Computed values

Formula; System; Functional; Remark; Isotropic HFCC of ⁸⁹Y [MHz]; Y-89 axial HFCC b (A∥ = a_iso + 2b) [MHz]
C-type Y2O3; (Ca_Y–Vac_O) defect complex, charge 0, spin 1/2, on the Y site with 6 O at a mean 2.28 Å, about C1 symmetry, nucleus: Y with 5 O at 2.22 to 2.30 Å, with the most spin; PBEsol on HSE06 geometries; the isotropic part lacks core polarization; -70.3; -6.14